one hafnium atom on free-standing monolayer 1H-MoTe2 with oxygen in place of one tellurium of the upper face, transition-state structure for through-plane migration across the sheet by r²SCAN+rVV10 (remark: the top is a crossing of two electronic states) => Δz from the sheet mid-plane (positive upward) -3.05 Å, QTAIM charge of Hf 1.19 e, nearest-neighbour Hf–Te distance 2.64 Å, nearest-neighbour Hf–Mo distance 2.98 Å, deformation energy, E_def, of the 2D sheet 1.19 eV